{"compound": "beta-Ga2O3", "space_group": "C2/m", "system": "Te_O center, 3-fold Ga-coordinated O site, mean distance 1.91 Å, total magnetic moment 0 μB for q = +4 and 1 μB for q = +3", "method": "HISS + one-dimensional multiphonon theory with HSE06 coupling", "remark": "the same atoms are lower as another defect; a lower electronic state was found; one charge is never the lowest (negative U); one vibration describes it poorly; an unsure charge correction; from an extrapolated curve; such values missed their lab check badly, and real capture can be far faster", "electron capture cross section by direct multiphonon emission at 300 K for the defect in charge state +4 [cm²]": 3.6e-14}
{"compound": "Si", "system": "Co_Si center, total magnetic moment 2 μB for q = -1 and 3 μB for q = -2", "method": "r²SCAN + one-dimensional multiphonon theory with HSE06 coupling", "remark": "one charge would lose its carrier to a band; such values missed their lab check badly, and real capture can be far faster", "electron capture cross section by direct multiphonon emission at 300 K for the defect in charge state -1 [cm²]": 1.1e-18}
{"compound": "GaN", "system": "F_N center, total magnetic moment 1 μB for q = +1 and 0 μB for q = 0", "method": "r²SCAN + one-dimensional multiphonon theory with HSE06 coupling", "remark": "one charge is never the lowest (negative U); near or past the s-wave limit, so it only shows fast capture; such values missed their lab check badly, and real capture can be far faster", "electron capture cross section by direct multiphonon emission at 300 K for the defect in charge state +1 [cm²]": 1.9e-13}
{"compound": "4H-SiC", "system": "Re_Si center, quasi-cubic Si site, spin moment 1 μB in charge state +2 and 2 μB in charge state +1", "method": "HSE06 + one-dimensional multiphonon theory", "remark": "such values missed their lab check badly, and real capture can be far faster", "direct multiphonon hole capture cross-section at 300 K, charge state +1 [cm²]": 6.4e-19, "direct multiphonon hole capture cross-section at 150 K, charge state +1 [cm²]": 1.2e-19, "direct multiphonon hole capture cross-section at 450 K, charge state +1 [cm²]": 1.3e-18, "hole capture coefficient Cp at 300 K by direct multiphonon capture, initial charge state +1 [cm³/s]": 5.9e-12, "apparent activation energy Eσ for hole capture at charge +1, from the cross-section near 300 K [eV]": 0.05}
{"compound": "ZnO", "system": "V_O-V_O pair, total magnetic moment 1 μB for q = +3 and 0 μB for q = +2", "method": "HISS + one-dimensional multiphonon theory with HSE06 coupling", "remark": "one charge is never the lowest (negative U); the pair isn't bound at some charges; the repulsion is overstated; depends on where the coupling is taken; such values missed their lab check badly, and real capture can be far faster", "direct multiphonon hole capture cross-section at 300 K, charge state +2 [cm²]": 1.2e-21}
{"compound": "monoclinic HfO2", "space_group": "P21/c", "system": "Mg on Hf's site, net spin 2 μB at charge +2 and 1 μB at charge +1", "method": "HISS + one-dimensional multiphonon theory with HSE06 coupling", "remark": "the same atoms are lower as another defect; the host also self-traps holes; such values missed their lab check badly, and real capture can be far faster", "direct multiphonon hole capture cross-section at 300 K, charge state +1 [cm²]": 7.4e-18}
{"compound": "Ge", "system": "Pt_Ge center, total magnetic moment 1 μB for q = +1 and 0 μB for q = 0", "method": "r²SCAN + one-dimensional multiphonon theory with HSE06 coupling", "remark": "the spin is unsure; such values missed their lab check badly, and real capture can be far faster", "direct multiphonon hole capture cross-section at 300 K, charge state 0 [cm²]": 1.9e-14}
{"compound": "bixbyite In2O3", "system": "Cr_In center, indium site having 6 oxygen neighbours, mean distance 2.18 Å, excess of spin-up over spin-down worth 2 μB at charge +1 and 3 μB at charge 0, charge +1 relaxed to a metastable form", "method": "HSE06 + one-dimensional multiphonon theory", "remark": "other routes probably dominate; depends on where the coupling is taken; such values missed their lab check badly, and real capture can be far faster", "electron capture cross section by direct multiphonon emission at 300 K for the defect in charge state +1 [cm²]": 1.7e-17, "electron capture cross section by direct multiphonon emission at 150 K for the defect in charge state +1 [cm²]": 2.2e-17, "electron capture cross section by direct multiphonon emission at 450 K for the defect in charge state +1 [cm²]": 1.8e-17, "nonradiative electron capture coefficient at 300 K, direct multiphonon emission, for a center initially in charge state +1 [cm³/s]": 4.2e-10, "thermal activation energy of σn near 300 K, electron capture at q = +1 [eV]": 0.00}
{"compound": "zinc blende SiGe", "system": "Hg_Si center, alloy with ordered site occupancy, spin-only moment 2 μ_B at charge state 0, 1 μ_B at charge state -1", "method": "r²SCAN + one-dimensional multiphonon theory with HSE06 coupling", "remark": "the spin is unsure; the carrier changes its orbital on the way; from an extrapolated curve; other routes probably dominate; such values missed their lab check badly, and real capture can be far faster", "direct multiphonon hole capture cross-section at 300 K, charge state -1 [cm²]": 7.3e-17}
{"compound": "ZrHfO4", "space_group": "Pc", "system": "W_Hf center, total magnetic moment 1 μB for q = +1 and 2 μB for q = 0", "method": "DD-r²SCAN + one-dimensional multiphonon theory with HSE06 coupling", "remark": "other routes probably dominate; such values missed their lab check badly, and real capture can be far faster", "electron capture cross section by direct multiphonon emission at 300 K for the defect in charge state +1 [cm²]": 2.5e-21}
{"compound": "zinc-blende GaAs", "space_group": "F-43m", "system": "interstitial Ir, net spin 1 μB at charge +2 and 2 μB at charge +1", "method": "HSE06 + one-dimensional multiphonon theory", "remark": "the spin is unsure; from an extrapolated curve; such values missed their lab check badly, and real capture can be far faster", "direct multiphonon hole capture cross-section at 300 K, charge state +1 [cm²]": 2.3e-15, "direct multiphonon hole capture cross-section at 150 K, charge state +1 [cm²]": 1.5e-15, "direct multiphonon hole capture cross-section at 450 K, charge state +1 [cm²]": 2.5e-15, "hole capture coefficient Cp at 300 K by direct multiphonon capture, initial charge state +1 [cm³/s]": 3.6e-08, "apparent activation energy Eσ for hole capture at charge +1, from the cross-section near 300 K [eV]": 0.01}
{"compound": "ZnGaInO4", "space_group": "P2/m", "system": "vanadium-for-gallium substitution, ordered-cation model, N↑ − N↓ equivalent to 0 μB at q = +2 and 1 μB at q = +1", "method": "r²SCAN + one-dimensional multiphonon theory with HSE06 coupling", "remark": "depends on where the coupling is taken; such values missed their lab check badly, and real capture can be far faster", "direct multiphonon hole capture cross-section at 300 K, charge state +1 [cm²]": 8.3e-21}